1. Pca2₁ Hf0.5Zr0.5O2 with Al on 6.25% and W on 3.12% of the cation sites, zero external stress, one Zr15Hf14Al2WO64 SQS supercell, one domain, index 1 for the long axis and 3 for the polar axis, pointing along P relative to fluorite: r2SCAN+rVV10 (remark: not checked against measurements) effective d33,f of a film clamped by its substrate, along c -5.19 pm/V
2. reaction Ru(chd)(CO)3* + O* → Ru(cyclo[CH2CHCHCHCHCH])(CO)3* + OH* on Ru(0001) precovered with 7.5 O per nm², 1.59 nm² cell, chd: 1,3-cyclohexadiene: harmonic transition-state theory on rev-vdW-DF2 (remark: this method missed its lab check on clean surfaces' barriers; may be too fast, as any rise to the separated fragments isn't counted) log10(kf/s⁻¹) at 200 °C, per site at unit coverages -1.3, log10(kf/s⁻¹) at 300 °C, per site at unit coverages 1.4, log10(kf/s⁻¹) at 400 °C, per site at unit coverages 3.3
3. amorphous indium gallium zinc oxide with an atomic ratio of In:Ga:Zn = 1:1:2, Zn atom (bonded to 4 O and 1 H; to 4 O without the defect; 2.03 Å from the defect) at an O vacancy holding one H (charge +1; as H on metal; the missing O was bonded to 2 Ga and 1 Zn; nearest metals Ga at 1.7 Å, Ga at 1.9 Å, Zn at 2.0 Å, In at 3.2 Å and Zn at 3.4 Å): r2SCAN meta-GGA (remark: such values missed their lab check; a learned potential made the glass) ⁶⁷Zn quadrupole coupling constant (C_Q) 14.4 MHz, asymmetry parameter η of the electric field gradient tensor 0.43
4. tetragonal P42/nmc Hf0.25Zr0.75O2 with Ce substituting 3.12% of the cations, stress-free, Zr24Hf7CeO64 SQS supercell, one configuration: DFT (PBEsol) (remark: not checked against measurements) average ion-clamped dielectric constant ε∞ 5.58
5. HCO on the Al/Rh-terminated (110) surface of RhAl: r2SCAN+rVV10//rev-vdW-DF2 (remark: the same calculation in rev-vdW-DF2 missed its lab check) reaction energy to form it from the gases CH4, H2O and H2 1.52 eV
6. gaseous SnF4(OMe2), name: (dimethyl ether)tetrafluorotin: r2SCAN-D4//ωB97X-D3(BJ) (remark: not checked against measurements) vertical ionization energy 11.41 eV, adiabatic ionisation potential (AIP) for forming the cation as weakly bound fragments 10.12 eV, vertical electron affinity (VEA) 0.44 eV, adiabatic electron affinity (AEA) with the anion as a loose complex of fragments 1.89 eV, anion VDE (anion is a weakly bound complex of fragments) 4.04 eV
7. amorphous In-Ga-O with In:Ga = 1:5, Ga atom (bonded to 4 O; to 5 O without the defect; 2.14 Å from the defect) at an O vacancy (charge +2; the missing O was bonded to 3 Ga; nearest metals Ga at 2.1 Å, Ga at 2.6 Å, Ga at 2.7 Å, Ga at 3.1 Å and Ga at 3.4 Å): HSE06 on r2SCAN geometries (remark: such values missed their lab check; a learned potential made the glass; includes a lasting rearrangement of the glass) gallium-71 quadrupolar coupling C_Q -22.9 MHz
8. amorphous indium gallium zinc oxide with an atomic ratio of In:Ga:Zn = 1:3:2, O atom (bonded to 1 In, 1 Ga and 1 Zn; 2.62 Å from the defect) at an O vacancy holding two H (charge 0; as two H on metals; the missing O was bonded to 2 Ga and 1 Zn; nearest metals Ga at 1.9 Å, Ga at 2.0 Å, Zn at 2.2 Å, Ga at 3.1 Å and Ga at 3.2 Å): r2SCAN meta-GGA (remark: such values missed their lab check; a learned potential made the glass) ¹⁷O QCC (C_Q) 4.83 MHz, asymmetry parameter η of the electric field gradient tensor 0.26